When Ti-substituted GaN (P63mc, Ga-site dopant fraction 2.78%, dopant concentration 1.2×10²¹ cm⁻³) (periodic array of neutral dopants, at the undoped r2SCAN lattice, site symmetry m, no spin-orbit coupling) is calculated with HSE06 on r2SCAN geometries (remark: not checked against measurements; another form is close in energy, and other methods may prefer it; one dopant per cell can't show mixed charge states), the number of free carriers per dopant atom in the host bands is 0.00.
When 3C-SiC (F-43m) with Mg on 1.56% of the C sites (7.6×10²⁰ cm⁻³) (periodic array of neutral dopants, at the undoped r2SCAN lattice, site symmetry 3m, no spin-orbit coupling) is calculated with TASK on r2SCAN geometries (remark: not checked against measurements; another form is close in energy, and other methods may prefer it; one dopant per cell can't show mixed charge states), the number of free carriers per dopant atom in the host bands is 0.00.
When crystalline Si₃Ge (P-4m2) with 1.9×10²⁰ cm⁻³ of C impurities at 0.521% Si-site occupancy (ordered alloy, periodic array of neutral dopants, site beside 4 Si, at the undoped r2SCAN lattice, site symmetry -42m, no spin-orbit coupling) is calculated with r2SCAN meta-GGA (remark: not checked against measurements; another form is close in energy, and other methods may prefer it), the number of free carriers per dopant atom in the host bands is 0.00.
When cubic BN (F-43m) with Ge at 1.56% of the N positions and a dopant density of 1.3 × 10²¹ /cm³ (periodic array of neutral dopants, at the undoped r2SCAN lattice, site symmetry 3m, no spin-orbit coupling) is calculated with r2SCAN meta-GGA (remark: not checked against measurements; another form is close in energy, and other methods may prefer it; one dopant per cell can't show mixed charge states), the number of free carriers per dopant atom in the host bands is 0.00.
When N-doped diamond (Fd-3m) with [N] = 5.5×10²¹ cm⁻³ (3.12 at.% on C sites) (periodic array of neutral dopants, at the undoped r2SCAN lattice, site symmetry 3m, no spin-orbit coupling) is calculated with TASK on r2SCAN geometries (remark: not checked against measurements; one dopant per cell can't show mixed charge states), the number of free carriers per dopant atom in the host bands is 0.00.
When cubic BN (F-43m) with Cd on 1.56% of the B sites (1.3×10²¹ cm⁻³) (periodic array of neutral dopants, at the undoped r2SCAN lattice, no spin-orbit coupling) is calculated with TASK on r2SCAN geometries (remark: not checked against measurements; one dopant per cell can't show mixed charge states), the number of free carriers per dopant atom in the host bands is 0.00.
We ran TASK on r2SCAN+rVV10 geometries on oxygen-doped 2H-MoS₂ (P63/mmc) at a doping level of 7.7×10²⁰ atoms/cm³ (2.08% S-site substitution) (bulk layered crystal, periodic array of neutral dopants, at the undoped r2SCAN+rVV10 lattice, no spin-orbit coupling) (remark: not checked against measurements) and found that its number of free carriers per dopant atom in the host bands is 0.00.
We ran LAK on r2SCAN geometries on Zn₂SnO₄ (P₄₁₂₂) doped with 1.5×10^21 cm^-3 Ti on Sn sites (12.5% substitution) (periodic array of neutral dopants, at the undoped r2SCAN lattice, no spin-orbit coupling) (remark: not checked against measurements) and found that its number of free carriers per dopant atom in the host bands is 0.00.